[rev-vdW-DF2//r2SCAN+rVV10] amorphous SiO2 with 4.1 OH/nm², reaction [C6H4N3]* + Ru(EtCp)2 → EtCp* + [C6H4N3]Ru(EtCp) (Ru(EtCp)2 = bis(ethylcyclopentadienyl)ruthenium) at a full inhibitor layer of benzotriazole (bound by benzotriazole + OH* → C6H4N3* + H2O; 2.1 per nm²), less one molecule per cell,, 1.45 nm² periodic slab model (remark: not checked against measurements; from a constrained structure, not a true saddle; one patch of a glass that a learned potential made; the reference layer relaxed to a lower form; the slab has a lower form): ΔETS (vs. separated reactants) = 1.80 eV, activation barrier from the adsorbed state = 2.60 eV
[r2SCAN+rVV10] bare Ru(0001), reaction HfCp(NMe2)3 → C11H22HfN3* + H* (by C-H scission; HfCp(NMe2)3 = (cyclopentadienyl)tris(dimethylamido)hafnium) at a full inhibitor layer of butanethiol (bound by BuSH → C4H9S* + ½ H2; 5.7 per nm²), 1.57 nm² cell (remark: not checked against measurements; a surface atom is drawn up, over an unknown barrier; from a constrained structure, not a true saddle; the inhibitors move aside, over an unknown barrier): ΔETS (vs. separated reactants) = 5.39 eV, activation barrier from the adsorbed state = 6.09 eV, TS energy on the inhibited surface relative to that on the uninhibited surface, each at its best site = 8.44 eV